Compound, Symmetry, System, Method, Remark, Result
Pt3Cu4Al intermetallic, R3m, "Mn at the Cu position (site 4 of 4), 25% Mn", rev-vdW-DF2, -, "near-Fermi-level density of states (DOS, window half-width ≈ 0.4 eV) 0.701 states/eV per atom; spin polarization near the Fermi level 6.45 %; total spin magnetic moment of the cell 3.445 μB; largest single-site spin moment (m_max) 3.168 μB"
calcium iridium gallium oxide Ca2IrGaO6, C2/m, -, MS0, -, "near-Fermi-level density of states (DOS, window half-width ≈ 0.4 eV) 0.360 states/eV per atom; spin polarization near the Fermi level -62.29 %; largest single-site spin moment (m_max) 1.102 μB"
LaPdHg intermetallic, P31m, "Zn at the Pd position (next to 6 Hg and 3 La), 1 in 9", AM05, -, "near-Fermi-level density of states (DOS, window half-width ≈ 0.4 eV) 0.687 states/eV per atom"
Li2NiIn intermetallic, F-43m, "Au at the Li position (next to 4 Li and 4 Ni), 1 in 16", r²SCAN+rVV10, -, "near-Fermi-level density of states (DOS, window half-width ≈ 0.4 eV) 0.435 states/eV per atom"
La4Rh intermetallic, I41/amd, -, N12, -, "near-Fermi-level density of states (DOS, window half-width ≈ 0.4 eV) 1.515 states/eV per atom"
W2RuB2, P4/mbm, "neutral Ru-on-W antisite, 30-atom cell", r2SCAN, -, "near-Fermi-level density of states (DOS, window half-width ≈ 0.4 eV) 0.491 states/eV per atom"
MnFe2Si, Fm-3m, "Au substituting for Fe, 1 in 16", r2SCAN, doubtful, "near-Fermi-level density of states (DOS, window half-width ≈ 0.4 eV) 0.707 states/eV per atom; spin polarization near the Fermi level 82.91 %; total spin magnetic moment of the cell 27.01 μB; largest single-site spin moment (m_max) 2.927 μB"
LaPtNi2, C2/m, -, PBEsol, doubtful: it relaxed to a cell whose proportions differ from the given one's by over 8%, "near-Fermi-level density of states (DOS, window half-width ≈ 0.4 eV) 0.845 states/eV per atom"
WMoRh2, I4/mmm, "neutral Rh vacancy, 32-atom cell", HSE06, -, "near-Fermi-level density of states (DOS, window half-width ≈ 0.4 eV) 0.498 states/eV per atom"
Nb6C5N, P-31m, "neutral N-on-C antisite defect (site 3 of 3), 36-atom cell", MS2, -, "near-Fermi-level density of states (DOS, window half-width ≈ 0.4 eV) 0.416 states/eV per atom"
Zr5RuSb3, P63/mcm, "Ge substituting for Sb, 1 in 12", BEEF-vdW, -, "near-Fermi-level density of states (DOS, window half-width ≈ 0.4 eV) 0.717 states/eV per atom"
MnBaPF, P4/nmm, "neutral P self-interstitial, 32-atom cell", SOGGA11, -, "near-Fermi-level density of states (DOS, window half-width ≈ 0.4 eV) 0.592 states/eV per atom; spin polarization near the Fermi level -50.30 %; largest single-site spin moment (m_max) 1.357 μB"
Rh3Al, Pmmn, -, r²SCAN-L, -, "near-Fermi-level density of states (DOS, window half-width ≈ 0.4 eV) 0.975 states/eV per atom"
barium strontium iron oxide BaSrFeO4, Cmcm, "neutral H at an interstitial site, 28-atom cell", r2SCAN, "doubtful: the cells may differ in a second way, such as a distortion that only some of them made, so their differences needn't come from the stated change", "near-Fermi-level density of states (DOS, window half-width ≈ 0.4 eV) 0.083 states/eV per atom; spin polarization near the Fermi level 42.94 %; total spin magnetic moment of the cell 16.89 μB"
B2 InY, Pm-3m, -, HSE06, -, "near-Fermi-level density of states (DOS, window half-width ≈ 0.4 eV) 0.441 states/eV per atom"
Ca5In, P4/mmm, "Ag substituting for In, 1 in 4", HSE06, -, "near-Fermi-level density of states (DOS, window half-width ≈ 0.4 eV) 0.742 states/eV per atom"
V6SnGe, Pm-3, -, PBEsol, -, "near-Fermi-level density of states (DOS, window half-width ≈ 0.4 eV) 1.301 states/eV per atom"
LaPt2Ga intermetallic, Pnma, "Al at the Pt position (5-fold site), 1 in 16", BEEF-vdW, -, "near-Fermi-level density of states (DOS, window half-width ≈ 0.4 eV) 0.556 states/eV per atom"
RuCuAl6 intermetallic, P2/m, "neutral vacancy on the Ru sublattice, 32-atom cell", r2SCAN, -, "near-Fermi-level density of states (DOS, window half-width ≈ 0.4 eV) 0.403 states/eV per atom"
Mo3TiSe7Te, P1, "S at the Se position (site 3 of 7), 1 in 14", r²SCAN+rVV10+SOC, -, "near-Fermi-level density of states (DOS, window half-width ≈ 0.4 eV) 0.344 states/eV per atom"
MgRh2In intermetallic, P4/mmm, "neutral vacancy on the In sublattice, 32-atom cell", HSE06, -, "near-Fermi-level density of states (DOS, window half-width ≈ 0.4 eV) 0.352 states/eV per atom"
TaNb2W3, P2/m, -, PBEsol, -, "near-Fermi-level density of states (DOS, window half-width ≈ 0.4 eV) 0.711 states/eV per atom"
Zr5TaSb2, C2/c, "P substituting for Sb, 1 in 8", BEEF-vdW, -, "near-Fermi-level density of states (DOS, window half-width ≈ 0.4 eV) 0.854 states/eV per atom"
hafnium nickel silicide HfNi4Si2, P42/mnm, "neutral Ni-on-Si antisite defect, 28-atom cell", HSE06, -, "near-Fermi-level density of states (DOS, window half-width ≈ 0.4 eV) 0.503 states/eV per atom"